* CsBSe3 (P21/c): r²SCAN+rVV10 shear modulus 9 GPa, Young's modulus 23 GPa
* ThAs2 (P4/nmm): r2SCAN shear modulus 20 GPa, Young's modulus 56 GPa
* CaAgBi (P63mc): r²SCAN+rVV10 shear modulus 28 GPa, Young's modulus 72 GPa
* TiTc (Pm-3m): r2SCAN shear modulus 73 GPa, Young's modulus 196 GPa
* Au3Zn (I4/mmm): r2SCAN shear modulus 30 GPa, Young's modulus 84 GPa
* tetragonal cerium tetraboride (CeB₄) (P4/mbm): r2SCAN shear modulus 176 GPa, Young's modulus 398 GPa
* trigonal ReOs₂B (P3m1), no spin: r2SCAN shear modulus 244 GPa, Young's modulus 607 GPa
* cubic CaAu₄Bi (F4̄3m): r2SCAN shear modulus 26 GPa, Young's modulus 73 GPa
* monoclinic YFe₃CoB₄ (P2₁/m), no spin: r2SCAN shear modulus 139 GPa, Young's modulus 352 GPa
* hexagonal CsTaO₂Cl₂ (P6̄2m): r²SCAN+rVV10 shear modulus 23 GPa, Young's modulus 57 GPa
* CaBeF4 (I41/amd): r²SCAN+rVV10 shear modulus 31 GPa, Young's modulus 82 GPa
* monoclinic CsEuGeS₄ (P2₁): r²SCAN+rVV10 shear modulus 13 GPa, Young's modulus 33 GPa
* tetragonal Hf₃Au₂ (P4/nmm): r2SCAN shear modulus 60 GPa, Young's modulus 157 GPa
* orthorhombic BaP₂N₄ (Imm2): r2SCAN shear modulus 96.9 GPa, Young's modulus 236 GPa
* cubic Os₂TaGa (Fm3̄m): PBE shear modulus 125 GPa, Young's modulus 324 GPa
* orthorhombic EuIBr (Pnma): r²SCAN+rVV10 shear modulus 17 GPa, Young's modulus 43 GPa
* orthorhombic YIrSi (Pnma): r2SCAN shear modulus 80 GPa, Young's modulus 204 GPa
* orthorhombic dibarium silicide (Ba₂Si) (Pnma): r²SCAN+rVV10 shear modulus 13 GPa, Young's modulus 34 GPa
* NaIO2F2 (Cmcm): r2SCAN shear modulus 13.8 GPa, Young's modulus 36 GPa
* inverse Heusler Fe₂NiSi: r2SCAN shear modulus 94 GPa, Young's modulus 246 GPa
* monoclinic Sc₃Ta₂N₆ (C2/m): r2SCAN shear modulus 155.5 GPa, Young's modulus 378 GPa
* tetragonal Cu₂MgBr₄ (P4̄2m): r²SCAN+rVV10 shear modulus 10 GPa, Young's modulus 27 GPa
* trigonal BaV₃S₆I₂ (P321): r²SCAN+rVV10 shear modulus 11 GPa, Young's modulus 29 GPa
* hexagonal Zr₂TiBi₃ (P6₃/mmc): r2SCAN shear modulus 39 GPa, Young's modulus 102 GPa